{"formula": "bare, unpassivated (001) surface of the C54 polymorph of TiSi₂", "case": "O atom (bonded to C, and to Si and Ti of the surface) of intact adsorbed CF3COOH, θ = 0.64 nm⁻²", "xc": "RPBE ΔSCF on r2SCAN+rVV10 geometries", "remark": "its lab check passed, but had no case like this; the thin slab distorts; the surface is metastable, as it has a lower form", "O 1s core-level binding energy relative to EF (calibrated against one experimental peak) [eV]": 532.23}
{"formula": "Ir(111) with a quarter monolayer of O adsorbed at fcc hollows in a (2×2) pattern", "case": "surface O atom (bonded to H, and to Si of the adsorbate; 2.0 Å above the adsorbate-free surface's top heavy atom) beside reacted SiH2I2 (split into HISi (on Ir and O), OH (with O from the slab, with no bond to the surface) and I (on Ir)), θ = 0.98 nm⁻²", "xc": "RPBE ΔSCF on r2SCAN+rVV10 geometries", "remark": "its lab check passed, but had no case like this; other products may be lower", "O 1s core-level binding energy relative to EF (calibrated against one experimental peak) [eV]": 531.49}
{"formula": "dried amorphous SiO2, with strained, exposed Si and 1.4 free OH per nm²", "case": "O atom (bonded to H and C) of intact adsorbed HCOOH, coverage 0.69 per nm²", "xc": "PBEsol ΔSCF on r2SCAN+rVV10 geometries", "remark": "its lab check passed, but had no case like this; one small patch, and a learned potential made the glass; the surface is metastable, as it has a lower form; at best metastable, as a reacted form is lower; less sure, as electrons probably drifted into a level that the hole pulls down", "O 1s XPS peak position on a binding-energy scale zeroed at the adsorbate-free surface's vacuum level and calibrated with one measured line [eV]": 542.48, "EB(O 1s) − EB(substrate O 1s) [eV]": 4.30}
{"formula": "monoclinic HfO₂(010) sandwiched between TiN(001) electrodes with an excess of 3.7 O atoms/nm²", "case": "O atom (bonded to 4 Hf at 2.12 to 2.33 Å; 2.5 Å from the defect's centre; 4.3 Å into the monoclinic HfO2(010) from the electrode's outer plane) at an O vacancy (2.0 Å into the monoclinic HfO2(010) from the electrode's outer plane) in a stack", "xc": "r2SCAN ΔSCF", "remark": "atoms' shifts narrowly missed their lab check; one small model of the interface; a lower structure may be missing; the oxide's binding energies are probably too high", "O 1s core-level binding energy referenced to EF and calibrated against one experimental peak [eV]": 531.06}
{"formula": "bare (110)-oriented molybdenum surface", "case": "O atom (in C10H14CuO4; bonded to C, and to 2 Mo of the surface; O-C 1.45 Å, O-surface Mo 2.10 to 2.18 Å) of the adsorbed product of the step Cu(acac)2 → Cu(acac)* + acac*, θ = 0.89 nm⁻²", "xc": "RPBE ΔSCF on r2SCAN+rVV10 geometries", "remark": "its lab check passed, but had no case like this; the product may have lower forms", "O 1s core-level binding energy relative to EF (calibrated against one experimental peak) [eV]": 531.11}
{"formula": "pristine (0001) facet of α-phase Al₂O₃", "case": "surface O atom (bonded to 5 Al; 2.2 Å below the adsorbate-free surface's top heavy atom; one of 2 alike) beside reacted SiH2 (split into Si (on O) and 2 × H (on Al)), θ = 0.73 nm⁻²", "xc": "PBEsol ΔSCF on r2SCAN+rVV10 geometries", "remark": "its lab check passed, but had no case like this; other products may be lower", "O 1s XPS peak position on a binding-energy scale zeroed at the adsorbate-free surface's vacuum level and calibrated with one measured line [eV]": 535.83, "EB(O 1s) − EB(substrate O 1s) [eV]": 0.37}
{"formula": "HfO₂/SiO₂/Si(110)", "case": "mean line of the regular O atoms inside the amorphous SiO2 on the channel's upper face in a stack", "xc": "HSE06 ΔSCF", "remark": "one small model of the interface", "depth of the O 1s core level below the Si valence band maximum, calibrated using one measured XPS peak [eV]": 531.88}
{"formula": "Ru(0001), with a quarter layer of O in hcp hollows (2×2)", "case": "surface O atom (bonded to 3 Ru, and to Mg of the adsorbate; 0.1 Å above the adsorbate-free surface's top heavy atom) beside intact adsorbed MgCp2, coverage 0.99 per nm²", "xc": "RPBE ΔSCF on r2SCAN+rVV10 geometries", "remark": "its lab check passed, but had no case like this; partly dissociated, with a bond stretched by over 18%", "O 1s core-level binding energy relative to EF (calibrated against one experimental peak) [eV]": 530.47}